DFT-r2SCAN predicts that RhIrSrO6 [P312, no. 149] has a formation energy from the elements of -1.38 eV per atom.
PET-OMat-S (machine-learned potential) predicts that Sc3YS8 [P1, no. 1] has a formation energy from the elements of -1.57 eV per atom.
BEEF-vdW gives ReBi2CuO6 [C2/m, no. 12] a formation energy from the elements of -1.12 eV per atom.
DFT-HSE06 predicts that SrBa3N4Br2 [P1, no. 1] has a formation energy from the elements of -1.14 eV per atom.